Calculated properties

Hg3ZnTe4 in R3m / PET-OMAD-S (machine-learned potential) / volume: 32.9 Å³/atom
SrN3F in P21/m / DFT (r2SCAN) / mean distance from the F site to its 16 nearest neighbours: 3.009 Å
LiYTe2 in P-3m1 / sX-LDA / computed band gap: 1.30 eV
InSi2 in R-3m / HSE12s (remark: without LO-TO splitting) / top optical phonon: 465 cm-1
Ti3WN4 in P3m1 / DFT (r2SCAN) / energy of formation: -1.18 eV/atom
epsilon1-Cu3Ge in Pmmn, -1.5% uniaxial strain along [001], other dimensions held / MACE-MPA-0 (machine-learned potential) / energy relative to the unstrained cell: 1.721 meV/atom / uniaxial stress, positive in tension: -2.944 GPa
AlCoTi in I4mm, uniaxial strain ε = -1.5% along [001] / r2SCAN+rVV10 / density of states within about 0.2 eV of the Fermi level: 0.931 states/eV per atom / mean Fermi velocity: 2.182 10⁵ m/s / Drude plasma energy (mean over directions): 3.348 eV / Drude plasma energy (in the basal plane): 3.250 eV / Drude plasma energy (along c): 3.537 eV / resistivity times mean free path, ρλ (mean over directions): 12.88 10⁻¹⁶ Ω m²
CuNa4KO2Se in P4/mmm / r2SCAN+rVV10 / hole mass (harmonic mean over directions): 2.041 m_e
GaInRbCsO4 in I-4, 9 GPa / DFT (r2SCAN) / static permittivity: 8.5
Ca2Ni3 in P-3m1, on the lattice of Sr2Ni3 / hybrid DFT (HSE06) / computed band gap: 0.00 eV
Ge8Si7C in R3m / PET-OMAD-S (machine-learned potential) / elastic constant C44: 41.51 GPa / Poisson's ratio (Hill average): 0.260 / Vickers hardness (empirical estimate): 6.993 GPa / longitudinal speed of sound in a polycrystal: 5.916 km/s / transverse speed of sound in a polycrystal: 3.368 km/s / elastic Debye temperature: 410.1 K
ZnTaZr in Imma, lattice parameters set to ZrTaAl values / r2SCAN+SOC / computed band gap: 0.00 eV
HfTiInAl in P4mm / hybrid DFT (HSE06) / computed band gap: 0.00 eV
InSeO3F in P2_1/m / DFT (r2SCAN) / lattice constant a: 4.236 Å / lattice constant b: 6.757 Å / lattice constant c: 6.333 Å / density: 4.801 g/cm³ / mean distance to the nearest neighbour: 1.836 Å / β of the conventional cell: 95.66 °
Cd2SrF6 in P-31m / G0W0+BSE / binding energy of the lowest direct exciton: 1.620 eV / energy of the lowest bright exciton: 7.021 eV / refractive index at 589 nm with excitons: 1.498
monoclinic aluminum niobate in C2/m, +2% biaxial strain in (001), no Poisson relaxation / DFT (r2SCAN) / energy relative to the unstrained cell: 12.97 meV/atom / mean in-plane stress, positive in tension: 8.405 GPa
ZnCdMg4O6 in Pm / DFT-PBEsol / transverse speed of sound in a polycrystal: 2.866 km/s / elastic Debye temperature: 387.3 K
InAgCl4 in I-4, 3 GPa / DFT (LDA) / computed band gap: 1.94 eV
KVF2Cl2 in P4/mmm / DFT (r2SCAN) / volume: 20.3 Å³/atom
Mg3CdTeS3 in R3m, +1% uniaxial strain along [11-20] / DFT (r2SCAN) / static permittivity: 7.4
Cu7Si in Fm-3m, +1% strain along [110], no Poisson relaxation / PET-OMAD-S (machine-learned potential) / lowest optical phonon at the zone centre (negative if imaginary): 86.37 cm⁻¹
Al3YO6 in R3, uniaxial strain ε = +2.25% along [0001] / r2SCAN+D3(BJ) / energy relative to the unstrained cell: 4.486 meV/atom / uniaxial stress, positive in tension: 6.674 GPa
Ag2CdZr in I-4m2 / hybrid DFT (HSE06) (remark: doubtful: it includes the strain energy of another functional's geometry) / energy of formation: -0.01 eV/atom
ReCsCl6 in R-3 / rev-vdW-DF2 (remark: doubtful: it includes the strain energy of another functional's geometry) / energy of formation: -1.16 eV/atom